{"compound": "β-Si3N4(10-10) covered with NH2 (4.5 nm⁻²) and NH (4.5 nm⁻²)", "system": "loss peak (mostly the bend of NH bonded to two Si) in the infrared difference spectrum (after less before, reacting groups only, field normal to the surface, 20 cm-1 line width) of the step N-H* + HfCl4 → N-HfCl3* + HCl, 1.3 nm² cell", "method": "r²SCAN+rVV10", "remark": "not checked against measurements; the product may have lower forms", "per-cell reduction in infrared intensity IIR, from peak height as a single-line equivalent [km/mol]": 1.6}
{"compound": "a bilayer of GaSe-type In2SeTe (Se-In-In-Te from the bottom) in AbbA BaaB stacking", "system": "sites lettered from the bottom, anions in capitals", "method": "HSE06-D3(BJ) on r²SCAN+rVV10 geometries", "remark": "not checked against measurements", "electrostatic potential offset between vacuum plateaus (top minus bottom) [mV]": 498.0}
{"compound": "Be on Ru's site in amorphous Ru37Ta37N26", "system": "mean over sites", "method": "RPBE on r²SCAN geometries", "remark": "not checked against measurements; a learned potential made the glass; only 1 site gave a value; sites were chosen for an easy hop of the host's atom", "Eb(solute–V_Ru), neighbouring pair, positive for attraction [eV]": 0.47, "vacancy-assisted diffusion activation energy measured from the Ru self-diffusion value (difference of migration barriers, less the binding to the vacancy) [eV]": -1.17}
{"compound": "layered hexagonal (held flat) ZnO with Co on 16.7% of the cation sites", "system": "stress-free, one quasi-random Zn40Co8O48 cell", "method": "HSE06 on r²SCAN+rVV10 geometries", "remark": "not checked against measurements; a structure has almost no gap, so the k-mesh may be too coarse", "energy difference from the wurtzite phase, E − E_wurtzite [meV per formula unit]": 135.3}
{"compound": "TiSi2", "space_group": "Cmcm", "system": "Ca on Si's site, the lowest of the inequivalent sites, rich limits set by the pure elements or spontaneous vacancies, ignoring other compounds", "method": "RPBE on r²SCAN geometries", "remark": "not checked against measurements", "solution energy of Ca under Ti-rich conditions, relative to bulk Ca [eV]": 1.97, "solution energy of Ca under Si-rich conditions, relative to bulk Ca [eV]": 2.66}
{"compound": "substitutional N on an O site near the amorphous HfO2/amorphous InGa3Zn2O8 interface", "system": "1.5 Å into the amorphous InGa3Zn2O8 from interface 1, at a site bonded to 2 Ga + 1 Hf", "method": "hybrid DFT (HSE06)", "remark": "one site in one model", "total spin magnetization in charge state -1 [μB]": 0.00, "nearest-neighbor distance of the N atom, to Ga, charge state -1 [angstrom]": 1.854, "IAO charge on the nitrogen atom (q = -1) [e]": -1.07}
{"compound": "m-HfO2 (100) slab in vacuum (P21/c, 6 cation layers)", "system": "with 1 × (3 O replaced by 2 N) on each face per 27 Å² cell", "method": "one-shot HSE06 on r²SCAN+rVV10 orbitals and geometries", "remark": "not checked against measurements; the k-mesh can miss a band edge", "χ (bulk CBM, two-surface average) [eV]": 0.94}
{"compound": "HfAl3", "space_group": "I4/mmm, No. 139", "system": "freestanding [100]-oriented nanowire, 1.05 nm in diameter,, D022 structure, 20 atoms per repeat, as Al15Hf5", "method": "DFT (r2SCAN)", "remark": "not checked against measurements; partly reconstructed from the ideal cut", "energy per atom relative to the bulk crystal at 0 K [eV/atom]": 0.779, "excess energy per unit nominal surface area at 0 K [J/m^2]": 1.93}
{"compound": "H-containing Si vacancy near the interface of HfO2 on (001) Si", "system": "3.1 Å into the Si from interface 1, the upper (001) face of Si against HfO2", "method": "HISS", "remark": "one site in one model; includes a wider rearrangement of the stack; its rebonding leaves an atom further out short of a bond; the passivant doesn't stay bonded at the defect; its depth differs with its charge; not checked against measurements", "passivation energy E_pass vs. molecular H2 (EF = Ev + Eg/2 of Si, exothermic if negative) [eV]": -0.66}
{"compound": "initially bare Ge(100), with buckled dimers (p(2×2)), then modified (added HBr: 3.1 per nm²)", "system": "recoil ejection of Br from the surface, kick along the outward normal to the Br atom, which has 1 Br-Ge bond to the surface and is outermost, 1.28 nm² cell at 0 K, one trajectory after a recoil of 3.901 eV", "method": "r²SCAN molecular dynamics", "instantaneous restoring force experienced by Br at time 18.39 fs [eV/Å]": 1.98, "instantaneous restoring force experienced by Br at time 38.19 fs [eV/Å]": 1.80, "instantaneous restoring force experienced by Br at time 62.39 fs [eV/Å]": 1.43, "instantaneous restoring force experienced by Br at time 93.19 fs [eV/Å]": 0.88, "instantaneous restoring force experienced by Br at time 132.79 fs [eV/Å]": 0.35}
{"compound": "stepwise complex formation equilibrium [CeF3(H2O)4] + F⁻ ⇌ [CeF4(H2O)3]⁻ + H2O in aqueous medium", "method": "ωB97M-V/C-PCM//B3LYP-D4 with no outer waters", "remark": "the same calculation in ωB97M-V/SMD missed its lab check", "log10 of the stability constant at 25 °C": 11.3}
{"compound": "product complex of the gas-phase reaction Mo(N(CH3)2)4 + Si(NH2)4 → Mo(NHSi(NH2)3)(N(CH3)2)3 + HN(CH3)2", "system": "singlet; second reactant: a molecular model of an amino group; surface modeled: silicon nitride", "method": "ωB97M-V//ωB97X-D3(BJ)", "remark": "not checked against measurements", "ΔH(298 K) relative to separated reactants [kJ mol⁻¹]": -28.3}
{"compound": "reaction Ni(iPr-amd)2* → Ni(iPr-amd)* + iPr-amd* on Al/Ni-terminated NiAl(110) precovered with 7.3 CH3 per nm²", "system": "1.64 nm² cell, iPr-amd: N,N'-diisopropylacetamidinate", "method": "harmonic transition-state theory on rev-vdW-DF2", "remark": "this method missed its lab check on clean surfaces' barriers; the barrier may be too high, as the path starts above the reactants' lowest state; only an estimate, as no saddle converged; may be too fast, as any rise to the separated fragments isn't counted", "log10 kf(200 °C) in s⁻¹": -16.3, "log10 kf(300 °C) in s⁻¹": -11.4, "log10 kf(400 °C) in s⁻¹": -8.0, "base-10 logarithm of the reaction probability per incident gas molecule at 300 °C, if not blocked by the layer": -21.8}
{"compound": "reaction Rh(C2H4)2(acac)* → Rh(C2H4)2* + acac* on Rh(211) precovered with 7.9 NH per nm²", "system": "1.78 nm² cell, acac: acetylacetonate", "method": "r²SCAN+rVV10//rev-vdW-DF2", "remark": "the same calculation in rev-vdW-DF2 missed its lab check on clean surfaces' barriers; the slab's lower magnetic state isn't used", "transition-state energy relative to the adsorbed reactant [eV]": 1.91, "TS energy vs. gas-phase reactant [eV]": 0.34}
{"compound": "AlN(10-10), with one NH2 on each top Al and one H on each top N", "system": "etch step *Al + *NH + HF(g) + HF(g) → *Al-F + *NH-H + HF(g) (HF splitting its H-F bond over Al and NH, with a second HF as the proton's relay), 0.93 nm² cell", "method": "rev-vdW-DF2//r²SCAN+rVV10", "remark": "not checked against measurements; other bonds change too", "net energy change from isolated reactants to isolated products [eV]": -0.64, "reaction energy ΔEr (free reactants to adsorbed products, desorption excluded) [eV]": -1.54, "E_des of the gaseous product [eV]": 0.90}
{"compound": "4H-SiC", "system": "nearest-neighbor Ti_Si–As_Si pair, 4H polytype, charge 0, spin 1/2, on the hexagonal site of Si and the quasi-cubic site of Si, about Cs symmetry, nucleus: Si with 4 C at 1.85 to 1.91 Å, 2.96 Å from the atom with the most spin, mean of 2 alike", "method": "PBEsol on HSE06 geometries", "Voronoi atomic spin population ρ [electrons]": 0.014}
{"compound": "the aqueous cleavage of the Mo-N bond of MoO2(OH)-NHMoO2OH (a cluster model of the oxidised surface of a nitride of Mo) by F⁻", "system": "3 further explicit waters, etchant at 1 mol/L, a path on which the metal first binds the new group", "method": "ωB97M-V/C-PCM//B3LYP-D4", "remark": "this method missed its lab check; the metal has fewer neighbors than in many solids, so may react far more easily than its film; the metal may hold too few waters; ωB97M-V's barriers on metals are below measured ones; forms with a further bridge, which can be much lower, were left out", "activation free energy at 25 °C (largest rise from the reactants or any earlier minimum) [kJ mol⁻¹]": 34.7, "log₁₀(k_TST/s⁻¹) per bond (25 °C, [etchant] = 1 M)": 6.7}
{"compound": "the aqueous cleavage of the Si-H bond of SiF3-H by F⁻ with NH4⁺", "system": "3 further explicit waters, etchant at 1 mol/L, its parts already together, associative path", "method": "r²SCAN-D4/SMD//B3LYP-D4", "remark": "this method missed its lab check", "Gibbs energy change ΔG for forming the prereaction complex from the separated reactants at 25 °C [kJ mol⁻¹]": 25.8, "Gibbs free energy of the first intermediate (adduct) relative to the separated reactants at 25 °C [kJ mol⁻¹]": -30.9, "relative free energy of TS2 at 25 °C (Si-O bond formation, separated reactants taken as zero) [kJ mol⁻¹]": -12.8, "second-intermediate free energy referenced to the free reactants (adduct, 25 °C) [kJ mol⁻¹]": -18.1, "Gibbs energy of the third transition state relative to the separated reactants (Si-H breaks and 3 H transfers, 25 °C) [kJ/mol]": 13.8, "ΔG of the product complex vs. separated reactants (25 °C) [kJ mol⁻¹]": -121.3}
{"compound": "amorphous InGaZnO4 of low density (5.24 g/cm³)", "system": "O atom (bonded to 2 In and 1 Zn; 2.90 Å from the defect) at an O vacancy with one H 2.5 Å away (charge -1; as H on metal; the missing O was bonded to 2 In and 2 Zn; the metals nearest to the vacant site are In at 1.7 Å, Zn at 1.8 Å, In at 2.1 Å, Zn at 2.3 Å and Ga at 3.4 Å)", "method": "DFT (r2SCAN)", "remark": "such values missed their lab check; a learned potential made the glass; it may ionize in a larger cell; metals trap two of the electrons, and in HSE06 such forms are almost never as stable as charge +1", "¹⁷O C_Q [MHz]": 5.84, "asymmetry parameter η of the electric field gradient tensor": 0.04}
{"compound": "initially bare InP(110), after adsorbing 2.7 Br per nm²", "system": "reaction 1/2 Br2(g) → Br(surface), 1.47 nm² cell", "method": "(RPA+rSE)@PBEsol//r²SCAN+rVV10", "remark": "r2SCAN+rVV10 missed its lab check on metals; a rebuilt layer, which a real surface needn't reach", "mean reaction energy between zero coverage and this coverage [eV]": -1.74}
{"compound": "hydrogen interstitial near the heterointerface of an amorphous La2O3 film on amorphous SiO2", "system": "5.5 Å into the amorphous La2O3 from interface 1, bonded to 1 La + 1 O at charge +2, bonded to 4 La at charge -1", "method": "TASK", "remark": "one site in one model; includes a wider rearrangement of the stack; not converged with the cell's size; its depth differs with its charge; the same calculation in HSE06 missed its lab check", "E(+1/-1) − EV, with EV of amorphous La2O3 [eV]": 2.59}
{"compound": "GaP", "system": "nearest-neighbor Te_P–N_P pair, charge +1, Cs symmetry, local vibrational mode: the 3rd highest of 3", "method": "DFT (r2SCAN)", "change in harmonic vibrational frequency on ¹⁵N labelling of the ¹⁴N atom of the defect [cm⁻¹]": -14.5}
{"compound": "C", "space_group": "Fd-3m", "system": "Si on C's site next to a vacancy of C, charge -1, spin 1/2, about C2h symmetry, nucleus: C with 4 C at 1.54 to 1.56 Å, 2.49 Å from the atom with the most spin, mean of 4 alike", "method": "PBEsol on HSE06 geometries", "carbon-13 contact hyperfine coupling [MHz]": 5.12, "¹³C anisotropic hyperfine parameter b (A∥ = a + 2b) [MHz]": 1.48, "Voronoi atomic spin population ρ [electrons]": 0.010}
{"compound": "(100)-oriented Si0.5Ge0.5 with a 2×1 surface whose dimer atoms each carry one Cl", "system": "etch step (*Ge)(*Si)GeCl2 + HCl(g) → (*Ge)GeCl3 + *SiH (HCl breaking the Ge-Si back bond; once the site has reacted with 1 HCl), at the Ge that starts bonded to Cl at 2.17, Cl at 2.18, Si at 2.41 and Ge at 2.45 Å, whose 2.41 Å bond breaks, 1.22 nm² cell", "method": "transition-state theory on HSE06-D3(BJ)//r²SCAN+rVV10 with a ωB97M-V cluster correction", "remark": "r2SCAN+rVV10 missed its lab check on barriers; a lower path may exist; includes the strain of a crowded layer; one random arrangement of the alloy", "log₁₀ of the barrier-crossing rate (s⁻¹ per free site) from the gas phase at 25 °C and 1 Torr": -31.8, "log₁₀ of the barrier-crossing rate (s⁻¹ per free site) from the gas phase at 250 °C and 1 Torr": -17.1, "log₁₀ of the barrier-crossing rate (s⁻¹ per free site) from the gas phase at 600 °C and 1 Torr": -9.1, "log10 of the rate constant in s⁻¹ for reaction from the adsorbed state at 25 °C": -25.4, "log10 of the rate constant in s⁻¹ for reaction from the adsorbed state at 250 °C": -9.7}
{"compound": "β-Ga2O3", "system": "nearest-neighbor Li_i–Zn_Ga pair, charge +2, spin 1, on the Ga site with 4 O at a mean 1.84 Å, about Cs symmetry, nucleus: Ga with 4 O at 1.82 to 1.89 Å, 1.89 Å from the atom with the most spin, mean of 2 alike", "method": "r²SCAN on HSE06 geometries", "e²qQ/h for ⁶⁹Ga [MHz]": 22.1, "Voronoi atomic spin population ρ [electrons]": -0.006}
{"compound": "amorphous InGaZnO_x (In/Ga/Zn molar ratio 2/1/2)", "system": "Zn atom (bonded to 5 O at 1.98 to 2.20 Å), defect-free, quenched sample 5", "method": "LAK on r²SCAN geometries", "remark": "such values missed their lab check; a learned potential made the glass", "⁶⁷Zn quadrupole coupling constant (C_Q) [MHz]": 19.6}
{"compound": "AlI3 adsorbed on Al/Sc-terminated Al3Sc(111) precovered with 3.0 (Cp) per nm²", "system": "2.03 nm² cell", "method": "rev-vdW-DF2", "remark": "this method missed its lab check on clean surfaces; an adsorbed state may be short-lived; may include a further rebuilding of the surface", "adsorption energy, with more negative values meaning stronger binding [eV]": -1.10}
{"compound": "GeF3-NH2 + H2O reaction (aq, Ge–N cleavage, cluster model of oxidized Ge nitride surface)", "system": "3 further explicit waters, in pure water, associative path", "method": "ωB97M-V/SMD//B3LYP-D4", "remark": "this method missed its lab check; no saddle was found, so a constrained structure stands in for it", "TS1 electronic energy relative to the free reactants (Ge-O bond forms) [kJ mol⁻¹]": -15.4}
{"compound": "Mg substituting for Si at the (011) twin boundary in MnP-type NiSi", "system": "most stable site, one solute atom per 0.66 nm²", "method": "DFT (r2SCAN)", "minimum Mg-Ni distance from the solute [angstrom]": 2.44, "minimum Mg-Si distance from the solute [angstrom]": 2.72, "net atomic charge of the Mg solute (Bader) [e]": 1.58, "site volume of the Mg solute from Voronoi tessellation [Å³]": 14.1}
{"compound": "low quartz (SiO2)", "system": "nearest-neighbor H_i–Al_Si pair, net spin 0 μB at charge 0 and 1 μB at charge -1", "method": "DD-r²SCAN", "remark": "one charge is never the lowest (negative U); other motions may carry the capture; one vibration describes it poorly; the carrier changes its orbital on the way; from an extrapolated curve; such barriers missed their lab check, and real ones can be far lower", "non-radiative hole-capture barrier by Marcus theory, starting from charge state -1 [eV]": 0.67}
{"compound": "a 6-atom Re cluster on monolayer WS2", "system": "lowest form found, unreacted with the surface", "method": "DFT-PBEsol", "remark": "the same calculation in r2SCAN+rVV10 missed its lab check; the intact adatom is only metastable", "Eb = [n E_adatom/slab − E_cluster/slab − (n − 1) E_slab]/n [eV]": 3.53, "adatom detachment energy (one atom, final state an isolated adatom) [eV]": 4.66}
{"compound": "(0001) surface of ruthenium with every fcc hollow occupied by one hydrogen atom", "system": "In atom (bonded to 3 Cl, and to Ru of the surface) of intact adsorbed InCl3, coverage 0.99 per nm²", "method": "PBEsol ΔSCF on r²SCAN+rVV10 geometries", "remark": "not checked against measurements", "XPS chemical shift of In 3d5/2 vs. In bonded to 3 Cl in InCl3(g) (adsorbate-free surface work function added) [eV]": -4.10}